Within r²SCAN, the cerium protactinium plutonium phosphide CePa2Pu3P6 (C2/m, No. 12) is found to have a magnetic moment per atom of 1.29 μB per atom.
Within r²SCAN, intermetallic SrCa2Pd6Pt3 (R-3m, No. 166) is found to have a width of the hyperbolic frequency range of 0.00 eV and an average imaginary part of the interband relative permittivity (800–2500 nm) of 44.